Cu2FeSiSe4 (I-42m), at 300 K by DFT-r2SCAN → force from third-order IFCs as % of that from second-order IFCs at classical thermal displacements 21, percent 4-phonon contribution to τ⁻¹ of heat-carrying phonons 14, Wigner coherence term as a percentage of total κL 2
IrTe₆Br₃ (R3̄c) by r²SCAN+rVV10 (remark: without LO-TO splitting) → highest Γ-point phonon frequency 179 cm^-1
La₃(BO₃)S₃ (P1̄) by DFT-r2SCAN → La rms displacement from equilibrium along a, ⟨u_a²⟩^(1/2), at 298 K 0.079 angstrom, rms displacement of La along the b axis at 298 K 0.081 angstrom, square root of the c-axis mean-square displacement (MSD) of La at 298 K 0.082 angstrom, B rms displacement from equilibrium along a, ⟨u_a²⟩^(1/2), at 298 K 0.084 angstrom, rms displacement of B along the b axis at 298 K 0.082 angstrom, square root of the c-axis mean-square displacement (MSD) of B at 298 K 0.086 angstrom
Cs₂Al₂Si₃O₁₀ (Fdd2) by DFT-r2SCAN → maximum effective transverse piezoelectric coefficient e31,f 0.31 C/m², highest piezoelectric harvester figure of merit 1.6 GPa
Ta3Ru5B2 (P4/mbm) by r²SCAN + spin-orbit coupling (remark: The undoped crystal's own electrons and holes change the coefficient by 10 μV/K or more up to 10²¹ per cm³ at 300 K, up to 10²¹ at 600 K and up to 10²¹ at 900 K, and the second set's often at heavier doping and lower temperature too. Those values, of which some even have their sign reversed, hang on the overlap, and on giving electrons and holes the same relaxation time. r2SCAN can close a real gap. HSE06 gives these bands no gap) → Seebeck coefficient Sa of the undoped material at 300 K 21 μV K⁻¹, Seebeck coefficient Sa of the undoped material at 600 K 47 μV K⁻¹, Seebeck coefficient Sa of the undoped material at 900 K 63 μV K⁻¹, intrinsic Seebeck coefficient along the c axis at 300 K -4 μV K⁻¹, intrinsic Seebeck coefficient along the c axis at 600 K -9 μV K⁻¹, intrinsic Seebeck coefficient along the c axis at 900 K -13 μV K⁻¹
Al₃CrO₆ (Pc), T = 300 K by r²SCAN+U → 50% quantile of the κL-weighted phonon frequency distribution 123 cm^-1, 90% quantile of the κL-weighted phonon frequency distribution 259 cm^-1
BaCu₂O₃ (Cmmm), T = 600 K by DFT-r2SCAN → frequency at 50% cumulative lattice thermal conductivity for 100 nm grains 81 cm^-1, frequency at 90% cumulative lattice thermal conductivity for 100 nm grains 264 cm^-1
Sr₂ScGaO₅ (Ima2), T = 600 K by DFT-r2SCAN → a-axis lattice thermal conductivity 1.9 W m⁻¹ K⁻¹, lattice thermal conductivity along [010] 1.9 W m⁻¹ K⁻¹, κL along c 1.9 W m⁻¹ K⁻¹
InGa₃N₄ (Cm) by r²SCAN + spin-orbit coupling → 900 K thermoelectric power (TEP) without doping -627 μV K⁻¹
Ag₃BiCd₂O₆ (C2/m), electrons by HSE06 + spin-orbit coupling → Seebeck coefficient at 600 K and a carrier concentration of 1e+18 cm⁻³ -435 μV K⁻¹, Seebeck coefficient at 600 K and a carrier concentration of 1e+19 cm⁻³ -244 μV K⁻¹, Seebeck coefficient at 600 K and a carrier concentration of 1e+20 cm⁻³ -91 μV K⁻¹
α-rhombohedral boron, electrons by HSE06 + spin-orbit coupling → Seebeck coefficient at 300 K and a carrier concentration of 1e+18 cm⁻³ -645 μV K⁻¹, Seebeck coefficient at 300 K and a carrier concentration of 1e+19 cm⁻³ -448 μV K⁻¹, Seebeck coefficient at 300 K and a carrier concentration of 1e+20 cm⁻³ -258 μV K⁻¹, Seebeck coefficient at 300 K and a carrier concentration of 1e+21 cm⁻³ -89 μV K⁻¹
B27 iron monoboride, T = 600 K by DFT-r2SCAN → 50% quantile of the κL-weighted phonon frequency distribution 142 cm^-1, 90% quantile of the κL-weighted phonon frequency distribution 212 cm^-1
Na₂Ge₃P₃ (C2/m), T = 300 K by DFT-r2SCAN → 50% quantile of the κL-weighted phonon frequency distribution 45 cm^-1, 90% quantile of the κL-weighted phonon frequency distribution 140 cm^-1
Mn₂RhSe₄ (Cm) by DFT-r2SCAN (remark: without LO-TO splitting) → highest Γ-point phonon frequency 241 cm^-1
Fe-langasite Sr₃Fe₃TaSi₂O₁₄ by DFT-HSE06 → optical dielectric constant 3.49, refractive index (RI) 1.87, n_max − n_min 0.078, normal-incidence reflectivity from ε∞ 0.092, electronic polarizability 33.5 Å³ per formula unit
C₁₄H₂₆CdN₂O₁₂ (P1̄), electrons by HSE06 + spin-orbit coupling (remark: The electrons are so heavy that they may hop rather than move in bands, which the calculation assumes) → Seebeck coefficient at 600 K and a carrier concentration of 1e+18 cm⁻³ -722 μV K⁻¹, Seebeck coefficient at 600 K and a carrier concentration of 1e+19 cm⁻³ -523 μV K⁻¹, Seebeck coefficient at 600 K and a carrier concentration of 1e+20 cm⁻³ -323 μV K⁻¹, Seebeck coefficient at 600 K and a carrier concentration of 1e+21 cm⁻³ -109 μV K⁻¹
BiIn₂Te₄ (P4/nnc), holes by HSE06 + spin-orbit coupling → Seebeck coefficient at 300 K and a carrier concentration of 1e+18 cm⁻³ 504 μV K⁻¹, Seebeck coefficient at 300 K and a carrier concentration of 1e+19 cm⁻³ 309 μV K⁻¹, Seebeck coefficient at 300 K and a carrier concentration of 1e+20 cm⁻³ 130 μV K⁻¹, Seebeck coefficient at 300 K and a carrier concentration of 1e+21 cm⁻³ 25 μV K⁻¹
Mg2Si (Fm-3m), electrons by PBEsol on HSE06 bands (remark: The power factor isn't converged with the carriers' mesh of wavevectors) → all-valley density-of-states mass m_DOS at 300 K 0.59 m_e, effective density of states (300 K) 1.1 ×10¹⁹ per cm³, model-predicted Seebeck coefficient α at a doping level of 1e18 cm⁻³ and T = 300 K -370 μV K⁻¹, modeled (S²σ)_max at 300 K 29 μW/(cm K²), optical dielectric constant 14.0, εs 21.8
Sr₂LaIrO₆ (P2₁/c) by DFT-r2SCAN → Ir spin moment magnitude (with SOC) 0.76 μ_B, total spin magnetic moment with spin-orbit coupling 1.74 μB per formula unit
hexagonal boron nitride, electrons by HSE06 + spin-orbit coupling → Seebeck coefficient at 600 K and a carrier concentration of 1e+18 cm⁻³ -570 μV K⁻¹, Seebeck coefficient at 600 K and a carrier concentration of 1e+19 cm⁻³ -373 μV K⁻¹, Seebeck coefficient at 600 K and a carrier concentration of 1e+20 cm⁻³ -187 μV K⁻¹, Seebeck coefficient at 600 K and a carrier concentration of 1e+21 cm⁻³ -63 μV K⁻¹
tetragonal lithium indium oxide by DFT-r2SCAN → average on-site force constant of Li 39 N/m, average on-site force constant of In 292 N/m, average on-site force constant of O 161 N/m
UTiNb₂O₁₀ (Fddd) by DFT-r2SCAN → Nb rms displacement from equilibrium along a, ⟨u_a²⟩^(1/2), at 298 K 0.061 angstrom, rms displacement of Nb along the b axis at 298 K 0.062 angstrom, square root of the c-axis mean-square displacement (MSD) of Nb at 298 K 0.087 angstrom, O rms displacement from equilibrium along a, ⟨u_a²⟩^(1/2), at 298 K 0.100 angstrom, rms displacement of O along the b axis at 298 K 0.102 angstrom, square root of the c-axis mean-square displacement (MSD) of O at 298 K 0.120 angstrom
LiTa₃O₈ (C2/c), holes by r²SCAN + spin-orbit coupling → Seebeck coefficient at 300 K and a carrier concentration of 1e+18 cm⁻³ 636 μV K⁻¹, Seebeck coefficient at 300 K and a carrier concentration of 1e+19 cm⁻³ 438 μV K⁻¹, Seebeck coefficient at 300 K and a carrier concentration of 1e+20 cm⁻³ 248 μV K⁻¹, Seebeck coefficient at 300 K and a carrier concentration of 1e+21 cm⁻³ 100 μV K⁻¹
ScInSe₂ (R3m) by HSE06 + spin-orbit coupling → number density of carriers of each sign without doping at 300 K 1e+16 cm^-3, number density of carriers of each sign without doping at 600 K 1e+18 cm^-3, number density of carriers of each sign without doping at 900 K 6.9e+18 cm^-3